DFT (PBEsol) gives Hg4SSeTe2 (R3m) (on the lattice of Cd4SSeTe2) (remark: without LO-TO splitting) a maximum zone-center phonon frequency (no LO-TO splitting) of 241 cm⁻¹. DFT (r2SCAN) predicts that SrSb (Immm) has a N(E) within ~0.2 eV of EF of 0.153 states/eV per atom and a Fermi-surface average of vF of 3.065 10⁵ m/s.